Calculated properties

crystal & system & method & remark & Gibbs free energy rise ΔG (25 °C, between the two barrier-defining points of ωB97M-V) [kJ mol⁻¹] \\
\hline
the aqueous oxidation of the Si-Si bond of SiHF2-SiH3 (a cluster model of silicon) by H2O2 with HCl & 3 further explicit waters, etchant at 1 mol/L, its parts already together, multistep oxidation & B3LYP-D4/C-PCM & this method missed its lab check & 61.7 \\
GeF3-NHGe(OH)3 + HF reaction in water (Ge–N cleavage, cluster model of an oxidized Ge nitride surface) & explicit solvation by 3 further H2O, 1 mol dm⁻³ etchant, by an associative mechanism & B3LYP-D4/C-PCM & this method missed its lab check & 54.3 \\
the aqueous cleavage of the Si-O bond of SiF3-OHf(OH)3 (a cluster model of a silicate of Hf) by HF2⁻ & 3 further explicit waters, etchant at 1 mol/L, associative path & B3LYP-D4/C-PCM & this method missed its lab check; the metal has fewer neighbors than in many solids, so may react far more easily than its film; the metal may hold too few waters; forms with a further bridge, which can be much lower, were left out & 56.6 \\
cleavage of the Si–N bond in the silicon nitride model cluster Si(NH2)(OH)2-NHSiH3 by aqueous OH⁻ in the presence of N(CH3)4⁺ & associative mechanism, 3 additional explicit waters, preformed etchant complex at 1 mol/L & B3LYP-D4/C-PCM & this method missed its lab check; probably overstates the barrier, as another protonated group would leave first; ωB97M-V's Si-N barriers are far below those from measured etch rates & 56.1 \\